First-principles data

At the DFT-r2SCAN level, a (110) film of Rh8Ti (≈11-Å-thick layer, film plane {100} in the underlying cubic frame) shows a density of states within about 0.2 eV of the Fermi level of 1.306 states/eV per atom.
According to DFT (LDA), a Mo4V3(100) slab in I4/mmm (7.6 Å thick) has a density of states within about 0.2 eV of the Fermi level of 0.993 states/eV per atom.
At the DFT-HSE06 level, a MgNiSc(110) slab in P4/mmm (9.0 Å thick) shows a density of states within about 0.2 eV of the Fermi level of 0.554 states/eV per atom.
At the DFT-HSE06 level, a CoRh8(001) slab in I4/mmm (7.5 Å thick) (remark: not the ground state) shows a density of states within about 0.2 eV of the Fermi level of 0.529 states/eV per atom, a spin polarisation near the Fermi level of -52.32 % and a largest spin moment on one atom of 2.393 μB.
According to DFT-HSE06, a (010) film of LaNi2Zn5 (approximately 7 Å thick, indexed in the ordered unit cell, with Mg on the outermost Zn sites) has a density of states within about 0.2 eV of the Fermi level of 0.481 states/eV per atom.
According to DFT-r2SCAN, a TaTi(100) slab in Cmmm (9.3 Å thick) (remark: doubtful: the cells may differ in a second way, such as a distortion that only some of them made, so their differences needn't come from the stated change) has a density of states within about 0.2 eV of the Fermi level of 1.537 states/eV per atom.
At the DFT-PBEsol level, the (110) surface of NpCl4 in I41/amd (8.7 Å film) (remark: doubtful) shows a density of states within about 0.2 eV of the Fermi level of 1.415 states/eV per atom and a spin polarisation near the Fermi level of 100 %.
At the HISS level, a Ge2Pt2Zn(11-20) slab in P-3m1 (8.6 Å thick) shows a density of states within about 0.2 eV of the Fermi level of 0.212 states/eV per atom.